Formula; Space group; Theory; Result; experiment
rhombohedral NiPt intermetallic; R3̄m; r²SCAN; net magnetization 0.55 μB/atom; NiPt (disordered, Fm-3m): saturation moment per atom 0.25 μB (disordered, vibrating sample magnetometer)
trigonal Cd₂S₃SeZn₂; P3m1; HSE06@PBE; theoretical lowest direct bandgap 2.026 eV; -